First-principles data

PBE0-D3(BJ) run on gas-phase reaction ScCl → Sc + Cl (remark: a ground state's spin is unsure) finished: initial-state Sc-Cl bond length for the ligand that is lost = 2.251 Å, total bond order to the leaving ligand (Wiberg-Mayer analysis) = 1.02, relaxed force constant of the dissociating bond = 208 N/m, q_Bader(leaving ligand) in the reactant = -0.71 e, D_e (frozen fragment geometries) = 454 kJ mol⁻¹